Simulation summary

r2SCAN+rVV10 predicts that epitaxial Ag strained to the in-plane lattice of Fe(100) (3 atomic layers) has a work function (WF) of 4.38 eV, a minimum interatomic distance between the first monolayer and substrate Fe of 2.75 angstrom, a Bader charge q per atom, first atomic layer of -0.19 e, an abs(m_s) per atom in the topmost layer, Hirshfeld partitioning of 0.02 μ_B and a top-layer d-band center, ε_d − E_F of -4.33 eV. rev-vdW-DF2 predicts that CHC/RhAl(110), Al/Rh-terminated surface (surface cell area 1.01 nm²) (remark: the surface itself rearranges; lies above a mixture of thinner and denser layers in rev-vdW-DF2) has an electron work function at a surface coverage of 9.9 nm⁻² of 3.70 eV and a mean Bader partial charge summed over each adsorbate, at 9.9 adsorbates per square nanometer of -0.78 e. rev-vdW-DF2 predicts that an adlayer of cod on Al-terminated θ-CuAl2(001) (1.83 nm² cell, cod: 1,5-cyclooctadiene) (remark: the surface itself rearranges; a forced packing, past saturation) has an electron work function at a surface coverage of 3.8 nm⁻² of 4.23 eV and a mean Bader partial charge summed over each adsorbate, at 3.8 adsorbates per square nanometer of -1.27 e. r2SCAN+rVV10 predicts that Cl-covered Ni(111) at a coverage of 9.6 Cl atoms/nm², starting from the clean surface (0.62 nm² surface cell) (remark: this method missed its lab check on level shifts) has a work function (WF) of 5.46 eV and a work function change relative to the unmodified surface of 0.52 eV. r2SCAN+rVV10 predicts that an inhibitor layer of benzenethiol (bound by PhSH → C6H5* + S* + ½ H2) on clean Ru(0001) surface (A = 1.57 nm², θ = 0.6 molecules nm⁻²) (remark: the first product reacted further; this form may be reached only by further steps) has a surface work function of 4.62 eV. rev-vdW-DF2 gives a layer of atomically adsorbed O on the (010) facet of ScSi terminated by scandium and silicon (indexed with c < a < b) (surface cell area 1.16 nm²) (remark: the surface itself rearranges; the program warned about an electronic state; may be far too high, as forms that rebuild the surface were set aside) an electron work function at a surface coverage of 15.5 nm⁻² of 4.18 eV and a mean Bader partial charge summed over each adsorbate, at 15.5 adsorbates per square nanometer of -1.47 e. DFT (r2SCAN) predicts that an isolated [111] nanowire with a diameter of 0.96 nm, made of cubic RuAl (ruthenium monoaluminide) (space group Pm-3m) (wire stoichiometry Al14Ru14, 28 atoms in the 1D unit cell) (remark: this method missed its lab check on elements' work functions; magnetic here, unlike the bulk, perhaps spuriously) has a WF of 4.52 eV. rev-vdW-DF2 predicts that CN/CoSi(100), Co/Si-terminated surface (surface cell area 1.17 nm²) (remark: the surface itself rearranges; at best metastable in rev-vdW-DF2; may be far too high, as forms that rebuild the surface were set aside) has an electron work function at a surface coverage of 11.9 nm⁻² of 8.31 eV and a mean Bader partial charge summed over each adsorbate, at 11.9 adsorbates per square nanometer of -0.87 e. rev-vdW-DF2 predicts that the NH3-covered Si-terminated TiSi(210) surface (cell axes b < c < a) (surface cell area 0.97 nm²) has an electron work function at a surface coverage of 4.1 nm⁻² of 2.22 eV, a mean Bader partial charge summed over each adsorbate, at 4.1 adsorbates per square nanometer of -0.02 e, an electron work function at a surface coverage of 5.1 nm⁻² of 2.15 eV, a mean Bader partial charge summed over each adsorbate, at 5.1 adsorbates per square nanometer of -0.05 e, an electron work function at a surface coverage of 6.2 nm⁻² of 2.13 eV and a mean Bader partial charge summed over each adsorbate, at 6.2 adsorbates per square nanometer of -0.07 e. r2SCAN+rVV10 predicts that a pseudomorphic Co film on TiN(111), with the next N layer fully replaced by O (2 atomic layers) (remark: an idealized termination) has a work function (WF) of 3.86 eV, a minimum interatomic distance between the first monolayer and substrate O of 1.97 angstrom, a Bader charge q per atom, first atomic layer of 0.26 e, an abs(m_s) per atom in the topmost layer, Hirshfeld partitioning of 2.06 μ_B and a top-layer d-band center, ε_d − E_F of -1.99 eV. r2SCAN+rVV10 predicts that NiAl (110) surface, bare before adsorption, with 8.7 × 10¹⁴ Cl atoms/cm² adsorbed (0.92 nm² surface cell) (remark: this method missed its lab check on level shifts) has a work function (WF) of 4.87 eV and a work function change relative to the unmodified surface of 0.00 eV. r2SCAN+rVV10 predicts that epitaxial Rh strained to the in-plane lattice of W(110) (1 ML) has a work function (WF) of 4.27 eV, a minimum interatomic distance between the first monolayer and substrate W of 2.59 angstrom, a Bader charge q per atom, first atomic layer of -0.43 e, an abs(m_s) per atom in the topmost layer, Hirshfeld partitioning of 0.00 μ_B and a top-layer d-band center, ε_d − E_F of -1.89 eV. PBEsol on rescaled r2SCAN geometries gives an isolated [0001] nanowire with a diameter of 0.46 nm, made of hexagonal Os (osmium) (space group P63/mmc) (5 atoms per period) (remark: this method missed its lab check on elements' work functions; the relaxation wasn't fully converged) a WF of 4.56 eV. RPBE on rescaled r2SCAN geometries predicts that a free-standing (110) slab, 1.88 nm thick, of cubic Al3Sc (scandium trialuminide) (space group Pm-3m) (13 atomic layers, symmetric Al termination) (remark: this method missed its lab check on elements' work functions) has a WF of 3.99 eV. DFT (r2SCAN) predicts that a free-standing (100) slab, 1.71 nm thick, of cubic PtAl (space group P213) (14 layers of atoms, each face ending in aluminum and platinum, cut 0.92 Å above the Al/Pt layer beneath) (remark: this method missed its lab check on elements' work functions) has a WF of 4.46 eV. rev-vdW-DF2 gives a layer of O adatoms on the Mo/N-terminated β-Mo2N(001) surface (surface cell area 1.08 nm²) an electron work function at a surface coverage of 14.8 nm⁻² of 6.82 eV, a mean Bader partial charge summed over each adsorbate, at 14.8 adsorbates per square nanometer of -0.85 e, an electron work function at a surface coverage of 16.7 nm⁻² of 7.18 eV and a mean Bader partial charge summed over each adsorbate, at 16.7 adsorbates per square nanometer of -0.82 e. r2SCAN+rVV10 predicts that epitaxial Cu strained to the in-plane lattice of Nb(110) (2 atomic layers) has a work function (WF) of 4.38 eV, a minimum interatomic distance between the first monolayer and substrate Nb of 2.64 angstrom, a Bader charge q per atom, first atomic layer of -0.30 e, an abs(m_s) per atom in the topmost layer, Hirshfeld partitioning of 0.00 μ_B and a top-layer d-band center, ε_d − E_F of -2.17 eV. rev-vdW-DF2 predicts that a layer of adsorbed SiH3 on Mo/Si-terminated tetragonal MoSi2(110) (surface cell area 1.25 nm²) has an electron work function at a surface coverage of 0.8 nm⁻² of 4.50 eV, a mean Bader partial charge summed over each adsorbate, at 0.8 adsorbates per square nanometer of -0.21 e, an electron work function at a surface coverage of 2.4 nm⁻² of 4.52 eV, a mean Bader partial charge summed over each adsorbate, at 2.4 adsorbates per square nanometer of -0.18 e, an electron work function at a surface coverage of 3.2 nm⁻² of 4.51 eV and a mean Bader partial charge summed over each adsorbate, at 3.2 adsorbates per square nanometer of -0.18 e. RPBE//r2SCAN+rVV10 predicts that initially bare Mo(110), after adsorbing 10.7 S per nm² (0.84 nm² cell) (remark: r2SCAN+rVV10 missed its lab check on level shifts) has a work function (WF) of 4.98 eV and a work function change relative to the unmodified surface of 0.60 eV. r2SCAN on rescaled PBEsol geometries gives a free-standing (111) slab, 0.8 nm thick, of cubic Co (cobalt metal) (space group Fm-3m) (4 monolayers) (remark: this method missed its lab check on elements' work functions) a WF of 5.10 eV. PBEsol on rescaled r2SCAN geometries predicts that a free-standing (001) slab, 1.18 nm thick, of tetragonal NbAs (niobium monoarsenide) (space group I41md) (8 atomic layers thick, inequivalent surfaces, Nb-terminated top covered by an ordered chlorine overlayer at 8.3 atoms nm⁻²) (remark: this method missed its lab check on elements' work functions) has a (Φ_top + Φ_bottom)/2 of 5.19 eV. RPBE//r2SCAN+rVV10 predicts that initially bare Cu(110), after adsorbing 8.4 S per nm² (0.72 nm² cell) (remark: a rebuilt layer, which a real surface needn't reach; r2SCAN+rVV10 missed its lab check on level shifts) has a work function (WF) of 5.04 eV and a work function change relative to the unmodified surface of 0.74 eV. DFT (r2SCAN) gives a free-standing (110) slab, 0.67 nm thick, of cubic Rh (metallic rhodium) (space group Fm-3m) (5 layers of atoms, upper face decorated with ordered fluorine adatoms at an areal density of 9.8 nm⁻²) (remark: this method missed its lab check on elements' work functions; magnetic here, unlike the bulk, perhaps spuriously) a (Φ_top + Φ_bottom)/2 of 5.93 eV. rev-vdW-DF2//r2SCAN+rVV10 predicts that initially bare Al(110), after adsorbing 1.1 Br per nm² (0.90 nm² cell) (remark: r2SCAN+rVV10 missed its lab check on level shifts) has a work function (WF) of 4.75 eV and a work function change relative to the unmodified surface of 0.49 eV. rev-vdW-DF2 gives Cp adsorbates on Mo3Si(110) with Si termination (surface cell area 1.35 nm²) an electron work function at a surface coverage of 0.7 nm⁻² of 4.40 eV, a mean Bader partial charge summed over each adsorbate, at 0.7 adsorbates per square nanometer of -0.52 e, an electron work function at a surface coverage of 1.5 nm⁻² of 4.22 eV, a mean Bader partial charge summed over each adsorbate, at 1.5 adsorbates per square nanometer of -0.54 e, an electron work function at a surface coverage of 2.2 nm⁻² of 3.98 eV and a mean Bader partial charge summed over each adsorbate, at 2.2 adsorbates per square nanometer of -0.84 e. RPBE on rescaled r2SCAN geometries predicts that an isolated [0001] nanowire with a diameter of 0.76 nm, made of hexagonal MoP (molybdenum monophosphide) (space group P-6m2) (wire stoichiometry Mo5P5, 10 atoms in the 1D unit cell) (remark: this method missed its lab check on elements' work functions) has a WF of 4.16 eV. rev-vdW-DF2 gives an adlayer of CH on Hf/N-terminated HfN(100) (1.03 nm² cell) (remark: lies above a mixture of thinner and denser layers in rev-vdW-DF2; the program warned about an electronic state) an electron work function at a surface coverage of 3.9 nm⁻² of 3.29 eV and a mean Bader partial charge summed over each adsorbate, at 3.9 adsorbates per square nanometer of -0.57 e. rev-vdW-DF2 predicts that F adatom overlayer on Al/Co-terminated CoAl(110) (surface cell area 0.91 nm²) has an electron work function at a surface coverage of 1.1 nm⁻² of 5.12 eV, a mean Bader partial charge summed over each adsorbate, at 1.1 adsorbates per square nanometer of -0.85 e, an electron work function at a surface coverage of 4.4 nm⁻² of 5.09 eV, a mean Bader partial charge summed over each adsorbate, at 4.4 adsorbates per square nanometer of -0.89 e, an electron work function at a surface coverage of 8.8 nm⁻² of 5.24 eV and a mean Bader partial charge summed over each adsorbate, at 8.8 adsorbates per square nanometer of -0.89 e. rev-vdW-DF2 gives an adlayer of atomic H on Si-terminated MnP-type RhSi(011) (axes b < a < c) (1.58 nm² cell) (remark: lies above a mixture of thinner and denser layers in rev-vdW-DF2) an electron work function at a surface coverage of 2.5 nm⁻² of 5.05 eV, a mean Bader partial charge summed over each adsorbate, at 2.5 adsorbates per square nanometer of -0.50 e, an electron work function at a surface coverage of 5.1 nm⁻² of 5.19 eV and a mean Bader partial charge summed over each adsorbate, at 5.1 adsorbates per square nanometer of -0.49 e. rev-vdW-DF2//r2SCAN+rVV10 gives N-covered Ir(111) at a coverage of 11.8 N atoms/nm², starting from the clean surface (0.76 nm² surface cell) (remark: r2SCAN+rVV10 missed its lab check on level shifts) a work function (WF) of 6.77 eV and a work function change relative to the unmodified surface of 1.00 eV. RPBE on rescaled r2SCAN geometries gives a free-standing (100) slab, 0.68 nm thick, of cubic Mo3Al (space group Pm-3n) (5 atomic layers thick, with two Al/Mo-terminated surfaces) (remark: this method missed its lab check on elements' work functions) a WF of 4.46 eV. r2SCAN+rVV10 gives epitaxial Fe strained to the in-plane lattice of Au(100) (2 atomic layers) a work function (WF) of 3.79 eV, a minimum interatomic distance between the first monolayer and substrate Au of 2.71 angstrom, a Bader charge q per atom, first atomic layer of 0.27 e, an abs(m_s) per atom in the topmost layer, Hirshfeld partitioning of 3.15 μ_B and a top-layer d-band center, ε_d − E_F of -1.33 eV.